DFT results

r²SCAN ΔSCF on r²SCAN+rVV10 geometries predicts that an O atom (in C3H10NOSn; bonded to H and Sn, and to Ga of the surface) of the adsorbed product of the step O-SnMe(NMe2)2* + H2O → O-SnMe(NMe2)(OH)* + HNMe2 (earlier: SnMe(NMe2)3 binds at O-H and loses NMe2 as HNMe2) on amorphous InGaZnO4 with 6.9 OH per nm² (coverage 0.86 per nm²) (remark: its lab check passed, but had no case like this; one small patch, and a learned potential made the glass; the surface is metastable, as it has a lower form; the product may have lower forms) has an O 1s core-level binding energy (CLBE, from the surface's pre-adsorption vacuum level, aligned to one measured peak) of 536.41 eV, an oxygen 1s core-electron binding energy shift (ΔCEBE) from the same level in the substrate of 1.86 eV, an O 1s CLS in the initial-state approximation, relative to the substrate peak of 0.84 eV and a final-state relaxation term in BE(O 1s) − BE(substrate O 1s) of 1.02 eV.

RPBE predicts that Re diffusion in bulk hcp Ru (remark: the same calculation in r2SCAN missed its lab check) has an energy barrier for migration of the pair formed by Re on a Ru site and a Ru vacancy of 2.28 eV.